Computed values

With LAK on r2SCAN geometries, we obtain for a Ga atom (bonded to 4 O; 3.29 Å from the defect) at an O vacancy holding two H (charge +2; as one H on metal and a hydroxyl; the missing O was bonded to 1 In, 2 Ga and 1 Zn; nearest metals Ga at 1.8 Å, Ga at 2.3 Å, In at 2.4 Å, Zn at 2.8 Å and Ga at 3.4 Å) in amorphous oxide with a metal composition of In:Ga:Zn = 2:3:1 (remark: such values missed their lab check; a learned potential made the glass; the sign means little, as η is near 1) a ⁷¹Ga quadrupolar coupling constant C_Q of 17.4 MHz. Calculations on a Ga atom (with a share of the trapped electrons; neighbours O at 1.86, 1.87 and 1.99 Å; nearest metal Zn at 2.44 Å; 2.39 Å from the defect) at interstitial H (charge -1; as a hydroxyl; nearest metals Ga at 2.4 Å, Zn at 2.5 Å, Zn at 2.5 Å, Zn at 2.7 Å and Zn at 2.7 Å) in non-crystalline Ga-Zn oxide of metal composition Ga:Zn = 1:2 with HSE06 on r2SCAN geometries (remark: such values missed their lab check; a learned potential made the glass; metals trap two of the electrons, and in HSE06 such forms are almost never as stable as charge +1; includes a lasting rearrangement of the glass) yield a ⁷¹Ga quadrupolar coupling constant C_Q of -28.1 MHz and an electric-field-gradient (EFG) asymmetry η of 0.66. With r²SCAN, we obtain for a Ga atom (bonded to 5 O; 3.52 Å from the defect) at an O vacancy holding one H (charge +1; as H on metal; the missing O was bonded to 2 Ga and 1 Zn; nearest metals Ga at 1.7 Å, Zn at 1.8 Å, Ga at 3.0 Å, Zn at 3.3 Å and Ga at 3.5 Å) in non-crystalline Ga-Zn oxide of metal composition Ga:Zn = 2:1 (remark: such values missed their lab check; a learned potential made the glass) a ⁷¹Ga quadrupolar coupling constant C_Q of 15.7 MHz and an electric-field-gradient (EFG) asymmetry η of 0.71. Calculations on a Ga atom (bonded to 4 O; 2.70 Å from the defect) at an O vacancy holding one H (charge +1; as H on metal; the missing O was bonded to 1 Ga and 3 Zn; nearest metals Zn at 1.7 Å, Zn at 2.1 Å, Ga at 2.7 Å, Zn at 2.7 Å and Ga at 3.5 Å) in amorphous oxide with a metal composition of In:Ga:Zn = 1:3:6 with HSE06 on r2SCAN geometries (remark: such values missed their lab check; a learned potential made the glass) yield a ⁷¹Ga quadrupolar coupling constant C_Q of 32.1 MHz. With r²SCAN, we obtain for a Ga atom (bonded to 4 O and 1 H; to 5 O without the defect; 1.74 Å from the defect) at an O vacancy holding two H (charge +2; as one H on metal and a hydroxyl; the missing O was bonded to 3 Ga; nearest metals Ga at 1.8 Å, Ga at 1.9 Å, Ga at 2.3 Å, Ga at 3.0 Å and Ga at 3.7 Å) in am-Ga₂O₃ (remark: such values missed their lab check; a learned potential made the glass) a ⁷¹Ga quadrupolar coupling constant C_Q of -9.0 MHz and an electric-field-gradient (EFG) asymmetry η of 0.78. With HSE06 on r2SCAN geometries, we obtain for a Ga atom (bonded to 4 O; 3.69 Å from the defect) at an O vacancy (charge 0; the missing O was bonded to 1 In and 2 Zn; nearest metals Zn at 1.6 Å, Zn at 1.7 Å, In at 1.8 Å, Zn at 2.8 Å and In at 3.0 Å) in amorphous oxide with a metal composition of In:Ga:Zn = 1:1:4 (remark: such values missed their lab check; a learned potential made the glass) a ⁷¹Ga quadrupolar coupling constant C_Q of 12.5 MHz. With HSE06 on r2SCAN geometries, we obtain for a Ga atom (bonded to 4 O at 1.82 to 1.85 Å) in amorphous Ga-Zn oxide (Ga:Zn = 1:5) (defect-free, quenched sample 3) (remark: such values missed their lab check; a learned potential made the glass) a ⁷¹Ga quadrupolar coupling constant C_Q of -7.9 MHz. Calculations on a Ga atom (bonded to 4 O; 3.60 Å from the defect) at interstitial H (charge +1; as a hydroxyl; nearest metals Ga at 2.4 Å, Zn at 2.4 Å, Ga at 3.0 Å, Zn at 3.1 Å and Zn at 3.5 Å) in non-crystalline Ga-Zn oxide of metal composition Ga:Zn = 1:1 with r²SCAN (remark: such values missed their lab check; a learned potential made the glass) yield a ⁷¹Ga quadrupolar coupling constant C_Q of -13.1 MHz and an electric-field-gradient (EFG) asymmetry η of 0.43. With r²SCAN, we obtain for a Ga atom (bonded to 4 O at 1.76 to 1.95 Å) in amorphous In-Ga oxide (In:Ga = 1:2) (defect-free, quenched sample 4) (remark: such values missed their lab check; a learned potential made the glass) a ⁷¹Ga quadrupolar coupling constant C_Q of 23.2 MHz and an electric-field-gradient (EFG) asymmetry η of 0.39. With LAK on r2SCAN geometries, we obtain for a Ga atom (bonded to 6 O; 3.66 Å from the defect) at an O vacancy holding one H (charge -1; as H on metal; the missing O was bonded to 3 Ga; nearest metals Ga at 1.5 Å, Ga at 1.5 Å, Ga at 1.8 Å, Ga at 3.3 Å and Ga at 3.5 Å) in non-crystalline Ga-Zn oxide of metal composition Ga:Zn = 5:1 (remark: such values missed their lab check; a learned potential made the glass; metals trap two of the electrons) a ⁷¹Ga quadrupolar coupling constant C_Q of 26.5 MHz. With HSE06 on r2SCAN geometries, we obtain for a Ga atom (bonded to 5 O; 2.59 Å from the defect) at an O vacancy holding two H (charge +2; as one H on metal and a hydroxyl; the missing O was bonded to 3 Ga and 1 Zn; nearest metals Ga at 1.8 Å, Ga at 2.0 Å, Ga at 2.4 Å, Zn at 2.7 Å and Ga at 3.5 Å) in amorphous oxide with a metal composition of In:Ga:Zn = 1:4:1 (remark: such values missed their lab check; a learned potential made the glass; the sign means little, as η is near 1) a ⁷¹Ga quadrupolar coupling constant C_Q of -14.2 MHz. Calculations on a Ga atom (bonded to 4 O; 3.95 Å from the defect) at an O vacancy (charge +2; the missing O was bonded to 3 Ga; nearest metals Ga at 2.0 Å, Ga at 2.0 Å, Ga at 2.3 Å, Ga at 2.8 Å and Ga at 3.0 Å) in non-crystalline In-Ga oxide of metal composition In:Ga = 1:5 with LAK on r2SCAN geometries (remark: such values missed their lab check; a learned potential made the glass) yield a ⁷¹Ga quadrupolar coupling constant C_Q of 15.7 MHz. With r²SCAN, we obtain for a Ga atom (with a share of the trapped electrons; neighbours O at 1.88, 1.91 and 1.93 Å; nearest metal In at 2.96 Å; 1.59 Å from the defect) at an O vacancy (charge 0; the missing O was bonded to 3 In and 1 Ga; nearest metals Ga at 1.6 Å, In at 2.0 Å, In at 2.6 Å, In at 2.6 Å and In at 3.6 Å) in amorphous oxide with a metal composition of In:Ga:Zn = 3:2:1 (remark: such values missed their lab check; a learned potential made the glass; the sign means little, as η is near 1) a ⁷¹Ga quadrupolar coupling constant C_Q of 16.2 MHz and an electric-field-gradient (EFG) asymmetry η of 0.97. With HSE06 on r2SCAN geometries, we obtain for a Ga atom (bonded to 4 O; 3.50 Å from the defect) at interstitial H (charge -1; as H on metal; nearest metals Ga at 1.6 Å, Ga at 2.7 Å, Ga at 2.9 Å, Zn at 3.2 Å and Zn at 3.4 Å) in amorphous oxide with a metal composition of In:Ga:Zn = 1:2:1 (remark: such values missed their lab check; a learned potential made the glass; usually not the lowest form at this charge) a ⁷¹Ga quadrupolar coupling constant C_Q of 15.5 MHz. Calculations on a Ga atom (bonded to 5 O; to 4 O without the defect; 3.20 Å from the defect) at an O vacancy (charge 0; the missing O was bonded to 2 In and 1 Ga; nearest metals In at 1.5 Å, In at 2.0 Å, Ga at 2.1 Å, Ga at 3.2 Å and Zn at 3.4 Å) in amorphous oxide with a metal composition of In:Ga:Zn = 2:1:2 with r²SCAN (remark: such values missed their lab check; a learned potential made the glass) yield a ⁷¹Ga quadrupolar coupling constant C_Q of 17.1 MHz and an electric-field-gradient (EFG) asymmetry η of 0.88. With LAK on r2SCAN geometries, we obtain for a Ga atom (bonded to 4 O; to 5 O without the defect; 2.53 Å from the defect) at an O vacancy with one H 2.1 Å away (charge -1; as H on metal; the missing O was bonded to 1 In and 2 Ga; the metals nearest to the vacant site are Ga at 1.4 Å, In at 1.7 Å, Ga at 2.5 Å, Ga at 3.4 Å and Ga at 3.4 Å) in non-crystalline In-Ga oxide of metal composition In:Ga = 1:1 (remark: such values missed their lab check; a learned potential made the glass; the structure isn't a minimum in HSE06; metals trap two of the electrons, and in HSE06 such forms are almost never as stable as charge +1) a ⁷¹Ga quadrupolar coupling constant C_Q of 29.0 MHz.